Simulation summary

With HSE06 hybrid DFT, we obtain for the (110) facet of Au₂GaMn in Fm3̄m (d_slab = 8.9 Å) a density of states within about 0.2 eV of the Fermi energy of 0.291 states/eV per atom, a spin polarisation near the Fermi level of -25.90 % and a highest spin magnetic moment among all atomic sites of 4.565 μB.

Calculations on the (100) facet of NbPd₄Pt in Cmmm (d_slab = 7.8 Å) with r2SCAN meta-GGA yield a density of states within about 0.2 eV of the Fermi energy of 0.628 states/eV per atom.

Calculations on the (110) facet of FeMo₂Ta₃ in P4/mmm (d_slab = 8.9 Å) with r2SCAN meta-GGA yield a density of states within about 0.2 eV of the Fermi energy of 0.759 states/eV per atom, a spin polarisation near the Fermi level of 2.83 % and a highest spin magnetic moment among all atomic sites of 2.343 μB.

Calculations on the (101̄1) facet of AlTi in R3̄m (d_slab = 10.0 Å) with HSE06 hybrid DFT yield a density of states within about 0.2 eV of the Fermi energy of 0.620 states/eV per atom.